Calculated properties

* ScSeS in P-1: DFT (LDA) bulk modulus 66 GPa
* GaAl2Bi3 intermetallic in #156: DFT (r2SCAN) ΔE_f 0.01 eV atom⁻¹
* NbMoS4 (niobium molybdenum sulfide) in #160, +4.5% shear strain between [11-20] and [1-100]: r²SCAN+D3(BJ) average nearest-neighbor distance 2.419 Å, min. Mo–1NN distance 2.398 Å, longest Mo bond length in the first coordination shell 2.439 Å
* Mg2RuH6 (magnesium ruthenium hydride) in #225, at 3 GPa: DFT (LDA) conduction-band effective mass 0.67 m₀
* CO2 in P42/mnm, at 0.5 GPa: rVV10 conduction-band effective mass 0.72 m₀
* Mn3Fe3Co2Pt2 in P4mm: DFT-PBEsol magnetic moment per atom 1.90 μ_B/atom
* WTi2Al3 intermetallic in #38: hybrid DFT (HSE06) calculated electronic band gap 0.00 eV
* CoAlGe (cobalt aluminum germanide) in #129: DFT (r2SCAN) ΔE_f -0.28 eV atom⁻¹
* Ti2WAl2 intermetallic in #12, +1.2% biaxial strain in the (001) plane: DFT (r2SCAN) longest Ti bond length in the first coordination shell 3.338 Å, ε_zz (z normal to the (001) plane) -0.729 %
* Ge3SSe3Te2 in P3m1: r²SCAN+D3(BJ) DOS within ~0.2 eV of E_F 0.424 states/eV per atom
* TaTiNbW4Cr in #166, R-3m order with 100% unlike pairs: MACE-MPA-0 (machine-learned potential) isotropic shear modulus μ (Hill approximation) 93.94 GPa, modulus of elasticity (Hill average) 250.4 GPa, maximum zone-centre vibrational frequency of the computational cell 271.3 cm⁻¹, energy relative to the R3m ordering -2.630 meV per atom, VRH Poisson's ratio 0.333, speed of sound (longitudinal, polycrystalline) 5.127 km s⁻¹
* Rb3ReO4 (rubidium rhenium oxide) in #44, +1.2% uniaxial strain along [001]: r²SCAN0 calculated electronic band gap 4.06 eV
* Hg2Cd5S4Se3 in R3m: Stillinger-Weber (force field) bulk modulus 59 GPa
* HfTiNi2Ge4 in P4mm: MACE-MPA-0 (machine-learned potential) ΔE_f -0.48 eV atom⁻¹
* Mg2ZnAs2 (magnesium zinc arsenide) in #72, +1.5% uniaxial strain along [001]: revPBE0 (remark: doubtful: the gap is so narrow that the bands may be crossed or inverted) calculated electronic band gap 0.11 eV
* C15 ZrCr2 in #227, +3% biaxial strain in the (111) plane: DFT (r2SCAN) DOS within ~0.2 eV of E_F 0.627 states/eV per atom, energy relative to the unstrained structure 18.39 meV per atom, half-trace of the in-plane stress tensor (compression negative) 6.494 GPa
* CAuClSe in Cmcm, -1.5% biaxial strain in the (010) plane, other dimensions held: r²SCAN+D3(BJ) direction-averaged hole mass m_h (harmonic mean) 1.107 m₀
* Cd4HgZnTe6 in P3m1, +3% uniaxial strain along [0001]: hybrid DFT (HSE06) calculated electronic band gap 0.95 eV
* In2Al4As5Bi in #156: PET-MAD-S 1.6 (machine-learned potential) bulk modulus 59 GPa
* LaFeSi3 (lanthanum iron silicide) in #107, -1.5% uniaxial strain along [110]: DFT (r2SCAN) mean strain normal to the load axis 0.343 %
* Ni3P2 (nickel phosphide) in #115, +1% uniaxial strain along [100]: optB88-vdW DOS within ~0.2 eV of E_F 0.745 states/eV per atom
* RbKPb2P2 (rubidium potassium lead phosphide) in #156: DFT (r2SCAN) ΔE_f -0.40 eV atom⁻¹
* Ag2ZnSiO4 in Pc, +0.8% biaxial strain in the (001) plane: DFT (r2SCAN) energy relative to the unstrained structure 0.458 meV per atom, half-trace of the in-plane stress tensor (compression negative) 0.890 GPa
* W2Co3PtNi2 intermetallic in #25: AM05 DOS within ~0.2 eV of E_F 0.782 states/eV per atom
* Ga6O (gallium oxide) in #166: MACE-MPA-0 (machine-learned potential) isotropic shear modulus μ (Hill approximation) 21.11 GPa, modulus of elasticity (Hill average) 54.06 GPa, elastic stiffness coefficient c11 82.51 GPa, elastic stiffness coefficient c12 32.64 GPa, elastic stiffness coefficient c13 22.08 GPa, elastic stiffness coefficient c33 58.93 GPa
* In2Al2BP5 in #8, -2.4% biaxial strain in the (010) plane: GFN1-xTB (tight binding) energy relative to the unstrained structure 10.31 meV per atom, half-trace of the in-plane stress tensor (compression negative) -3.257 GPa
* alpha-oxygen in #12, at 1.5 GPa: rVV10 (remark: doubtful) direction-averaged hole mass m_h (harmonic mean) 3.677 m₀
* ScBiSeTe2 in #166: r²SCAN+D3(BJ) calculated electronic band gap 0.24 eV
* Ba2Au4Zn3Ga intermetallic in #115, +3% biaxial strain in the (001) plane: DFT-PBEsol V/N 22.4 Å3/atom
* quaternary Heusler MnRhCoSn in F-43m: PBEsol+DMFT largest paramagnetic-state d-shell local moment at long times 3.809 μB, maximum instantaneous local moment of a d shell 3.923 μB
* MoGa2SbO8 in #65: SCAN (remark: not the ground state) magnetic moment per atom 0.08 μ_B/atom
* Fe2Tl2As (iron thallium arsenide) in #42: DFT-PBE a-axis lattice constant 6.647 Å, b-axis length 10.37 Å, c-axis lattice parameter 6.316 Å